Simulation summary

We ran DFT (r2SCAN) on orthorhombic mercury zinc oxide HgZnO2 (No. 65) (uniaxial strain ∥ [100]: +3.6%) and found that its cell volume per atom is 15 Å³ per atom.
When L12 Fe3Au is calculated with DFT (LDA), the cell volume per atom is 12 Å³ per atom.